Al3Y3Zn2 (110) [No. 63], 8.1 Å film; GGA-PBEsol; density of electronic states g(E) within roughly 0.2 eV on either side of the Fermi level 0.840 states/eV per atom
CMo2NTa2 [No. 164]; r²SCAN+SOC; density of electronic states g(E) within roughly 0.2 eV on either side of the Fermi level 0.526 states/eV per atom